With MS-B86bl, we obtain for a neutral iridium vacancy (next to 7 Hf and 4 Ir) in Hf<sub>6</sub>Ir<sub>5</sub>Rh (space group P-1, No. 2) (24-atom simulation cell, with respect to the elemental phases) (remark: doubtful: it includes the strain energy of another functional's geometry) a formation energy of 2.44 eV.
With vdW-DF-C09, we obtain for the PdNi<sub>5</sub> (11-20) surface (space group P-6m2, No. 187) (5.1 Å slab) a work function of 4.55 eV.
Calculations on a neutral interstitial nitrogen atom in La<sub>2</sub>Pt<sub>2</sub>Pd<sub>4</sub>B (space group I4/mmm, No. 139) (periodic cell with 36 atoms) with GGA-PBEsol yield a density of states within about 0.4 eV of the Fermi level of 0.294 states/eV per atom.
With r²SCAN, we obtain for the Co<sub>5</sub>Cu<sub>2</sub> (1 0 0) surface (space group Immm, No. 71) (6.2 Å slab) a mean distance to the nearest neighbour of 2.376 Å, a distance between the film's outermost nuclei of 4.902 Å and a shortest distance between two atoms of 2.272 Å.
Calculations on the Pb<sub>4</sub>GeTe<sub>5</sub> (11-20) surface (space group R-3m, No. 166) (8.9 Å slab) with GGA-PBEsol yield an ionization energy of 4.70 eV.
Calculations on RuZnSn<sub>4</sub> (space group I4/mcm, No. 140) with r2SCAN+D3(BJ) (remark: doubtful) yield a density of states within about 0.4 eV of the Fermi level of 0.258 states/eV per atom.
Calculations on a neutral copper antisite on the phosphorus site in Cu<sub>7</sub>P (space group Fm-3m, No. 225) (supercell of 32 atoms, under phosphorus-rich conditions) with PET-OMat-S (machine-learned potential) yield a formation energy of -0.38 eV.
Calculations on a neutral S-on-Se antisite in a sheet of SnSSe (24-atom cell) with rSCAN yield an ionization energy of 6.78 eV.
Calculations on the Ba<sub>2</sub>As (1 0 0) surface (space group I4/mmm, No. 139) (7.4 Å slab) with r²SCAN yield a surface energy of 0.44 J/m².
With vdW-DF-C09, we obtain for the (110) surface of Mg4ZnGa (space group P4/mmm) (9.2 Å film) (remark: doubtful) a density of states within about 0.2 eV of the Fermi level of 0.340 states/eV per atom.
Calculations on the LaAlSi<sub>2</sub> (11-20) surface (space group P-3m1, No. 164) (10.4 Å slab) with BEEF-vdW yield a work function of 3.80 eV.
With r²SCAN, we obtain for ScTiGe (space group P4/nmm, No. 129) a lattice constant a of 3.905 Å, a lattice constant c of 7.301 Å, a density of 4.937 g/cm³, a mean distance to the nearest neighbour of 2.767 Å and a mean distance from Ge to its 9 nearest neighbours of 2.791 Å.
With PET-MAD-S 1.6 (machine-learned potential), we obtain for the Ti<sub>2</sub>Pd<sub>2</sub>In (1 0 0) surface (space group P4/mbm, No. 127) (11.0 Å slab) a surface energy of 1.79 J/m².
Calculations on the (100) surface of Hg2ZnTe3 (space group I-4m2) (6.7 Å film) with HSE yield a calculated band gap of 1.61 eV.
With PET-OMat-S (machine-learned potential), we obtain for a substitutional lanthanum dopant (14-fold site) in W (space group Pm-3n, No. 223) (1 out of 32) a substitution energy of 4.06 eV.
With GGA-PBEsol, we obtain for the (110) surface of Y2ZnAl (space group P4/mmm) (5.0 Å film) a work function of 3.37 eV.
With HSE, we obtain for antimony replacing sulfur in BaAg<sub>2</sub>SiSTe<sub>3</sub> (space group P1, No. 1) (1 out of 4) (remark: doubtful: it includes the strain energy of another functional's geometry) a substitution energy of 2.38 eV.
With optPBE-vdW, we obtain for the Ca<sub>4</sub>Ag<sub>2</sub>Ga (10-11) surface (space group R-3m, No. 166) (8.8 Å slab) (remark: doubtful: it includes the strain energy of another functional's geometry) a surface energy of 0.69 J/m².
Calculations on the Sr<sub>2</sub>NiGe<sub>2</sub> (0 1 0) surface (space group C2/m, No. 12) (6.4 Å slab) with GGA-PBEsol yield a density of states within about 0.2 eV of the Fermi level of 0.841 states/eV per atom.
Calculations on a neutral molybdenum antisite on the bromine site in Mo<sub>3</sub>S<sub>3</sub>Br (space group R-3, No. 148) (28-atom simulation cell, with respect to the elemental phases) with r²SCAN yield a formation energy of 5.03 eV.
With GGA-PBEsol, we obtain for lutetium replacing indium in NaCl-type InTe (1 out of 16) a density of states within about 0.4 eV of the Fermi level of 0.429 states/eV per atom.
With HSE, we obtain for the (010) surface of Be2HgZnS4 (space group Cm) (3.7 Å film) a mean distance to the nearest neighbour of 2.099 Å, a distance between the film's outermost nuclei of 2.434 Å and a shortest distance between two atoms of 2.002 Å.
Calculations on Co substituting for Ni in Fe3NiN (space group Pm-3m) (1 in 8) with sX-LDA (remark: doubtful: the cells may be in different spin or electronic states, so their differences needn't come from the stated change) yield a net spin moment of the cell of 90.73 μB and a largest spin moment on one atom of 3.590 μB.
With r²SCAN, we obtain for As substituting for Cu in LaCuO3 (space group R-3c) (1 in 8) (remark: doubtful) a substitution energy of -3.17 eV.
With r2SCAN+rVV10, we obtain for rubidium replacing strontium in SrV<sub>2</sub>O<sub>5</sub> (space group P2<sub>1</sub>/m, No. 11) (1 out of 4) a calculated widest gap near the Fermi level of 2.146 eV and a calculated gap between filled and empty levels of 0.000 eV.
With GGA-PBEsol, we obtain for Cu<sub>2</sub>MnGeS<sub>4</sub> (space group Fmm2, No. 42) a magnetic moment of 0.62 μB per atom.
Calculations on the Ag<sub>2</sub>CuSnTe<sub>4</sub> (1 0 0) surface (space group I-42m, No. 121) (15.3 Å slab) with GGA-PBEsol yield a work function of 4.75 eV.
With r²SCAN, we obtain for a (001) surface slab of CeTeCl (thickness ≈ 8 Å) a density of states within about 0.2 eV of the Fermi level of 1.769 states/eV per atom, a spin polarisation near the Fermi level of 100 % and a largest spin moment on one atom of 1.013 μB.
With r²SCAN, we obtain for a sheet of Ga3TeSeS a lattice constant a of 3.831 Å, a lattice constant b of 19.79 Å and a height between the outermost atoms of 4.931 Å.
With GGA-PBEsol, we obtain for the CrIr<sub>3</sub> (0001) surface (space group P6<sub>3</sub>/mmc, No. 194) (4.3 Å slab) a density of states within about 0.2 eV of the Fermi level of 1.266 states/eV per atom and a largest spin moment on one atom of 0.000 μB.
With HSE, we obtain for sodium replacing calcium in Ca<sub>2</sub>CuO<sub>3</sub> (space group Immm, No. 71) (1 out of 10) a substitution energy of 2.93 eV.
Calculations on bromine replacing sulfur (site 2 of 3) in Ta<sub>2</sub>PdS<sub>6</sub> (space group C2/m, No. 12) (1 out of 18) with rVV10 yield a density of states within about 0.4 eV of the Fermi level of 0.181 states/eV per atom.